DFT (r2SCAN) gives CaZn3O4 (Amm2) (-1% biaxial strain in the (010) plane) a V/N of 13.6 A^3/atom. PBE0 gives SmB3O6 (C2/c, no. 15) a computed bandgap energy of 4.83 eV. DFT (PBEsol) gives Si5C3Ge2 (I-4m2, no. 119) (under biaxial strain of +1.6% in the (001) plane, other dimensions fixed) (remark: doubtful) a ΔE vs. the undeformed cell of 6.099 meV/atom. SevenNet-l3i5 (machine-learned potential) predicts that LuYNi4Si4 (C2/m) (+1.5% biaxial strain in the (001) plane) has a ΔE vs. the undeformed cell of 4.855 meV/atom and an average in-plane stress (tensile positive) of 3.444 GPa. hybrid DFT (HSE06) gives Rb3PBr6 (Fm-3m, no. 225) (under 1 GPa pressure) a computed smallest direct gap of 3.303 eV. optB88-vdW predicts that HfW4NbC6 (P3m1, no. 156) has a heat of formation of -0.20 eV atom⁻¹. PET-OMat-S (machine-learned potential) predicts that LuMnNi4In2 (R-3m) (+0.8% biaxial strain in the (0001) plane) has a V/N of 15.3 A^3/atom. SevenNet-0 (machine-learned potential) gives TaRhCo2 (P4/mmm, no. 123) a compression modulus of 223 GPa.